First-principles data

Q: What does DFT-r2SCAN give for CsNbBAsO6 (Pna2_1)?
A: The total magnetic moment per atom is 0.0 μ_B/atom.

Q: What does DFT-r2SCAN give for intermetallic Co2RuAl3 (P-3m1)?
A: The total magnetic moment per atom is 0.0 μ_B/atom.

Task: estimate the HSEsol result for Ca2OSe (Pmmm).
Answer: total magnetic moment per atom 0.0 μ_B/atom

Q: What does r2SCAN+D4 give for NbSb2O5Cl (P-1)?
A: The total magnetic moment per atom is 0.0 μ_B/atom.